DFT results

r²SCAN+rVV10 gives a surface O atom (bonded to 3 Al; 2.5 Å below the adsorbate-free surface's top heavy atom; one of 2 alike) beside reacted HfCl4 (split into Cl3Hf (on F) and Cl (on Al)) on fluorinated α-Al2O3(1-102), with 8.2 terminal F and 8.2 bridging F per nm² (coverage 0.82 per nm²) (remark: the surface is metastable, as it has a lower form; other products may be lower) a length of the shortest oxygen–aluminum bond of 1.76 Å and a distance from O to its farthest bonded Al neighbor of 1.84 Å.